Computed values

According to revPBE+D3(BJ), tetragonal silver bismuth selenide (P4/mmm) (remark: doubtful) has an average Fermi velocity of 3.888 10⁵ m/s.
At the GGA-PBEsol level, rhombohedral zinc metasilicate (R32) shows a theoretical energy gap of 3.18 eV.
At the r²SCAN level, cubic RuCoAl₂ (Fm3̄m) shows an atomic volume of 12.3 Å3/atom.
According to GGA-PBEsol, Sc2GeSiO7 (Cm) has a Sc-site bond length averaged over the 6 nearest neighbours of 2.117 Å.